Calculated properties

Sc4MgC2Te (P-6m2, hexagonal); r2SCAN meta-GGA; absorption of a small sphere in water (400 to 700 nm) 20 μm²/μm³; absorption of a small sphere in water (700 to 1350 nm) 10 μm²/μm³
CrFe3 (Cmmm, orthorhombic); r2SCAN meta-GGA; absorption of a small sphere in water (400 to 700 nm) 11 μm²/μm³; absorption of a small sphere in water (700 to 1350 nm) 4.1 μm²/μm³
SrCaSi4 (I-4m2, tetragonal); r2SCAN meta-GGA; absorption of a small sphere in water (400 to 700 nm) 22 μm²/μm³; absorption of a small sphere in water (700 to 1350 nm) 5.1 μm²/μm³
BaPt2Zn4 (P42/mnm); r2SCAN meta-GGA; absorption of a small sphere in water (400 to 700 nm) 17 μm²/μm³; absorption of a small sphere in water (700 to 1350 nm) 5.9 μm²/μm³
IrPdB (P2_1/m, monoclinic); r2SCAN meta-GGA; absorption of a small sphere in water (400 to 700 nm) 17 μm²/μm³; absorption of a small sphere in water (700 to 1350 nm) 5.6 μm²/μm³
Y2Ga9Al (P4/mmm); r2SCAN meta-GGA; absorption of a small sphere in water (400 to 700 nm) 6.6 μm²/μm³; absorption of a small sphere in water (700 to 1350 nm) 1.9 μm²/μm³
La2Ni3AgSi4 (P-4m2, tetragonal); r2SCAN meta-GGA; absorption of a small sphere in water (400 to 700 nm) 18 μm²/μm³; absorption of a small sphere in water (700 to 1350 nm) 7.5 μm²/μm³
Sc3RuIr2Ge3 (Amm2); r2SCAN meta-GGA; absorption of a small sphere in water (400 to 700 nm) 14 μm²/μm³; absorption of a small sphere in water (700 to 1350 nm) 4.3 μm²/μm³
SrRh3C (Pm-3m, cubic); r2SCAN meta-GGA; absorption of a small sphere in water (400 to 700 nm) 16 μm²/μm³; absorption of a small sphere in water (700 to 1350 nm) 4.1 μm²/μm³
Cu2AgAl2 (P4/mbm, tetragonal); r2SCAN meta-GGA; absorption of a small sphere in water (400 to 700 nm) 9.0 μm²/μm³; absorption of a small sphere in water (700 to 1350 nm) 3.2 μm²/μm³
Sc3AlSi2 (Immm, orthorhombic); r2SCAN meta-GGA; absorption of a small sphere in water (400 to 700 nm) 15 μm²/μm³; absorption of a small sphere in water (700 to 1350 nm) 5.6 μm²/μm³
Zr4MoAl3 (P4/mmm, tetragonal); r2SCAN meta-GGA; absorption of a small sphere in water (400 to 700 nm) 11 μm²/μm³; absorption of a small sphere in water (700 to 1350 nm) 3.7 μm²/μm³
SrCa2Pt2 (P4/mbm, tetragonal); r2SCAN meta-GGA; absorption of a small sphere in water (400 to 700 nm) 22 μm²/μm³; absorption of a small sphere in water (700 to 1350 nm) 6.6 μm²/μm³
Ta4Rh3 (P6/mmm, hexagonal); r2SCAN meta-GGA; absorption of a small sphere in water (400 to 700 nm) 9.4 μm²/μm³; absorption of a small sphere in water (700 to 1350 nm) 3.3 μm²/μm³
Fe5Si (P-3m1, trigonal); r2SCAN meta-GGA; absorption of a small sphere in water (400 to 700 nm) 17 μm²/μm³; absorption of a small sphere in water (700 to 1350 nm) 4.9 μm²/μm³
La2Pt6AlB (I4mm, tetragonal); r2SCAN meta-GGA; absorption of a small sphere in water (400 to 700 nm) 14 μm²/μm³; absorption of a small sphere in water (700 to 1350 nm) 3.3 μm²/μm³
Ca4PtAg2 (R-3m); r2SCAN meta-GGA; absorption of a small sphere in water (400 to 700 nm) 40 μm²/μm³; absorption of a small sphere in water (700 to 1350 nm) 5.0 μm²/μm³
LiAg2Al (Fm-3m, cubic); r2SCAN meta-GGA; absorption of a small sphere in water (400 to 700 nm) 32 μm²/μm³; absorption of a small sphere in water (700 to 1350 nm) 0.71 μm²/μm³
HfZrPt4Al2 (P-6m2, hexagonal); r2SCAN meta-GGA; absorption of a small sphere in water (400 to 700 nm) 10 μm²/μm³; absorption of a small sphere in water (700 to 1350 nm) 7.1 μm²/μm³
TiPd14Cu (P4/mmm, tetragonal); r2SCAN meta-GGA; absorption of a small sphere in water (400 to 700 nm) 14 μm²/μm³; absorption of a small sphere in water (700 to 1350 nm) 2.9 μm²/μm³
ZnSn4Sb5 (R3m, rhombohedral); r2SCAN+rVV10; absorption of a small sphere in water (400 to 700 nm) 9.9 μm²/μm³; absorption of a small sphere in water (700 to 1350 nm) 5.0 μm²/μm³
ZrBe (Cmcm, orthorhombic); r2SCAN meta-GGA; absorption of a small sphere in water (400 to 700 nm) 20 μm²/μm³; absorption of a small sphere in water (700 to 1350 nm) 6.5 μm²/μm³
Ba2Pt6BP (R-3m, rhombohedral); r2SCAN meta-GGA; absorption of a small sphere in water (400 to 700 nm) 16 μm²/μm³; absorption of a small sphere in water (700 to 1350 nm) 5.8 μm²/μm³
Sc3Hf2Zr3 (Immm, orthorhombic); r2SCAN meta-GGA; absorption of a small sphere in water (400 to 700 nm) 19 μm²/μm³; absorption of a small sphere in water (700 to 1350 nm) 4.7 μm²/μm³